Computed values

Q: What does r2SCAN+rVV10 give for the reaction O-W(NtBu)2(NMe2)* + H2S → O-W(NtBu)2(SH)* + HNMe2 (co-reactant's ligand exchange; following O-H* + W(NtBu)2(NMe2)2 → O-W(NtBu)2(NMe2)* + HNMe2; the grafted W is bonded to one O of the surface) on α-cristobalite SiO2(101) with 4.9 single silanols per nm² (1.63 nm² cell)?
A: The H-N distance at the transition state (a bond that the reaction forms) is 1.52 Å, the W-S distance at the transition state (a bond that the reaction forms) is 3.04 Å, the S-H distance at the transition state (a bond that the reaction breaks) is 1.49 Å, the W-N distance at the transition state (a bond that the reaction breaks) is 2.05 Å and the lower bound on the transition state's imaginary frequency is 564 cm-1.

Task: estimate the DFT (PBEsol) result for Be/Zr co-substituted GaN in the layered hexagonal phase, kept flat, with cation-site fractions of 4.17% and 4.17%, respectively (stress-free, one quasi-random Ga44Be2Zr2N48 cell) (remark: not checked against measurements).
Answer: lattice constant a 3.304 Å and lattice constant c 4.743 Å

Q: What does r2SCAN meta-GGA give for a Mg substitutional on Sc in ScAl in Pm-3m (remark: not checked against measurements)?
A: The solution energy (against bulk Mg and bulk Sc) is 0.91 eV.

Task: estimate the HSE06 hybrid DFT result for a Tc substitutional on Ga in indium gallium zinc oxide in P2/m (Ga and Zn ordered in rows, charge 0, spin 2, about Cs symmetry, nucleus: O with 2 Zn at 1.94 to 1.95 Å, 1 Ga at 2.02 Å and 1 Tc at 2.20 Å, 2.2 Å from the atom with the most spin).
Answer: net p spin on the atom (in its PAW sphere) 0.093 electrons

Q: What does one-shot HSE06 on r2SCAN+rVV10 orbitals and geometries give for a vacuum-separated Hf0.5Zr0.5O2 (001) slab containing 6 cation planes and constructed from the antipolar orthorhombic structure (space group Pbca) (indexed on a 10.0 × 5.2 × 5.1 Å cell, Hf and Zr in alternate planes, bare, doped with 1 La for Hf and 1 interstitial H per 53 Å² cell, dopants in the outermost cation layer) (remark: not checked against measurements; includes a lasting rearrangement of the host; the k-mesh can miss a band edge)?
A: The ionisation energy (face near the dopants) is 7.37 eV, the ionisation energy (far face) is 7.84 eV, the electron affinity (face near the dopants) is 2.25 eV, the electron affinity (far face) is 2.71 eV and the computed band gap (counting any surface states) is 5.1 eV.

Task: estimate the HSE06 on r2SCAN geometries result for diamond-structure Si (Fd-3m) in which Be replaces 1.56% of the atoms (N_Be = 7.7×10²⁰ cm⁻³) (periodic array of neutral dopants, at the undoped r2SCAN lattice, no spin-orbit coupling) (remark: not checked against measurements).
Answer: Fermi level below the valence band edge 0.355 eV and Fermi level below the conduction band edge 1.331 eV

Q: What does r2SCAN meta-GGA give for a Ga substitutional on Zn complexed with a Na substitutional on Zn in zincite (zinc(II) oxide) (charge 0, C1 symmetry, local vibrational mode: the highest of 3 found about its light atoms, mostly of atoms other than the defect's Na) (remark: the defect has a further local mode, which wasn't calculated)?
A: The share of the mode's kinetic energy (on an O 2.21 Å from the defect's Na) is 0.79, the share of the mode's kinetic energy (on a nearby Ga) is 0.07, the share of the mode's kinetic energy (on a nearby O, the higher in share of 2 such) is 0.05 and the share of the mode's kinetic energy (on a nearby O, the lower in share of 2 such) is 0.02.

Q: What does r2SCAN + T-matrix and Boltzmann transport give for a Si substitutional on O in monoclinic gallia (threefold (two tetrahedral Ga neighbors) O site, neutral, Si relaxed off the site, 1e20 defects/cm³) (remark: this method missed its lab check; the longest shear waves are probably too slow)?
A: The mean phonon-defect scattering rate from the force-constant change alone (1 THz) is 0.45 ns⁻¹.

Q: What does HSE06 hybrid DFT give for a near-interfacial V_O center in the SiO2 (amorphous)/β-Ga2O3(-201) stack (6.1 Å into the β-Ga2O3 from interface 1, at a site bonded to 4 Ga) (remark: one site in one model; not converged with the cell's size; this method missed its lab check)?
A: The effective correlation energy U (charge +1) is -1.00 eV.

Q: What does rev-vdW-DF2 give for N2H4* → 2 NH2* on CH2CHCH2-precovered Ir(211) (1.8 CH2CHCH2/nm²) (1.09 nm² cell)?
A: The N-N distance in the transition state (breaking bond) is 1.79 Å, the magnitude of the transition state's imaginary frequency (rigid slab) is 436 cm-1, the net Bader charge on the adsorbate in the transition state is 0.04 e and the zero-point correction to the forward barrier is -0.09 eV.

Q: What does DFT (PBEsol) give for the band of the symmetric C-H stretch of CH2 bonded to two C (one mode per cell) at the reacting site after the step Ru(chd)(CO)3 → Ru(chd)(CO)2* + CO (chd = 1,3-cyclohexadiene) on hydroxyl-covered (0001) face of alpha-Al2O3 with 15.3 bridged OH groups/nm² (1.4 nm² cell) (remark: the product may have lower forms)?
A: The mean length of the stretching bonds is 1.108 Å.

Task: estimate the ωB97X-D3(BJ) result for the activated complex through which WH(O)2Cl and AlH3 exchange ligands in the gas phase to form WH2(O)2 and AlH2Cl (singlet path, step 2 of 2).
Answer: Al-Cl distance (bond that the reaction forms) 4.36 Å and Al-Cl Mayer bond order (bond that the reaction forms) 0.00

Task: estimate the HSE06 hybrid DFT result for V_C near the Al2O3/4H-SiC(0001) interface (1.4 Å into the 4H-SiC from interface 1, the Si face, (0001), of 4H-SiC against Al2O3, at a site bonded to 4 Si) (remark: one site in one model; a metastable level; the defect moves or rebonds away from this site; not converged with the cell's size; this method missed its lab check; includes rebonding).
Answer: vertical level above valence band of 4H-SiC (charge +3 to +2) 1.66 eV, relaxation energy after the vertical transition (charge +3 to +2) 1.46 eV and mass-weighted displacement ΔQ between the charge states (+3/+2) 4.4 amu^½ Å

Task: estimate the rev-vdW-DF2 result for the reaction Ni(PF3)4* → Ni(PF3)3* + PF3* on the Ni/Si termination of NiSi(111) precovered by I at 3.9 per nm² (1.54 nm² cell) (remark: this method missed its lab check on clean surfaces' barriers; the clean surface was searched harder than the layer).
Answer: energy of the transition state less that on the clean surface, both relative to the gas 0.15 eV

Task: estimate the r2SCAN meta-GGA result for an oxygen–yttrium divacancy in C-type yttrium(III) oxide (charge -3, on the Y site with 6 O at 2.28 Å, atom: O with 3 Y at 2.13 to 2.24 Å, 2.6 Å from the defect) (remark: the vacancy's electrons may be shared out unevenly).
Answer: Bader charge of O (ground state) -1.43 e and change in the Bader charge of O (from the perfect crystal) 0.04 e

Q: What does HSE06 hybrid DFT give for an O vacancy with added H and F near the interface of monoclinic HfO2(001) on amorphous SiO2 (0.2 Å into the monoclinic HfO2 from interface 1) (remark: one site in one model; includes a wider rearrangement of the stack; this method missed its lab check)?
A: The transition level above valence band of monoclinic HfO2 (+2/0) is 3.28 eV.